Calculated properties

| Crystal | Space group | Case | Functional | Result |
|---|---|---|---|---|
| Ge₄Ni₆Pd | P3m1 | - | DFT-r2SCAN | a-axis length 3.959 Å; unit cell dimension c 10.48 Å; crystal density 8.743 g cm⁻³; nearest-neighbor distance averaged over all atoms 2.371 Å |
| SSb₂Te₂ | Cm | at 6 GPa | r2SCAN+D3(BJ) | a-axis length 14.39 Å; b lattice parameter 4.017 Å; unit cell dimension c 8.936 Å; crystal density 6.847 g cm⁻³; nearest-neighbor distance averaged over all atoms 2.710 Å; shortest Te–neighbor distance in the first coordination shell 2.795 Å |